First-principles data

Ba$_5$Zn$_4$Cd$_2$ (space group Amm2) / r2SCAN / average distance from Cd to its 3 nearest neighbors 3.143 Å